monoclinic ZrGe2O6 (C2, No. 5) by r2SCAN (remark: without LO-TO splitting) -> highest zone-center phonon 960 cm-1
MgB2C2 (I4/mcm) by r2SCAN (remark: without LO-TO splitting) -> highest zone-center phonon 1389 cm-1
orthorhombic praseodymium scandate (Pnma, No. 62) by r2SCAN (remark: without LO-TO splitting) -> highest zone-center phonon 670 cm-1
cubic K2Na(BF4)3 (P2_13, No. 198) by r²SCAN+rVV10 (remark: without LO-TO splitting) -> highest zone-center phonon 1149 cm-1
hexagonal delafossite copper scandium oxide by r2SCAN (remark: without LO-TO splitting) -> highest zone-center phonon 745 cm-1
rhombohedral TlNbWO6 (R3m, No. 160) by r2SCAN (remark: without LO-TO splitting) -> highest zone-center phonon 951 cm-1
cubic Ca3PbF8 (Pm-3m, No. 221) by HSE06 (remark: without LO-TO splitting) -> highest zone-center phonon 394 cm-1
monoclinic LiHgBS3 (Cc, No. 9) by r²SCAN+rVV10 (remark: without LO-TO splitting) -> highest zone-center phonon 859 cm-1
trigonal lithium hexafluorozirconate (P-31m, No. 162) by r²SCAN+rVV10 (remark: without LO-TO splitting) -> highest zone-center phonon 584 cm-1
Li3GaF6 (C2/m) by PBEsol (remark: without LO-TO splitting) -> highest zone-center phonon 543 cm-1
triclinic NaNbBr2Cl6 (P-1, No. 2) by r²SCAN+rVV10 (remark: without LO-TO splitting) -> highest zone-center phonon 368 cm-1
orthorhombic Pb6O(BO3)3F (Pbcm, No. 57) by r2SCAN (remark: without LO-TO splitting) -> highest zone-center phonon 1373 cm-1